Calculated properties

B4 Co11 Y3 (No. 191) was studied in r2SCAN, where its bulk modulus equals 179 GPa.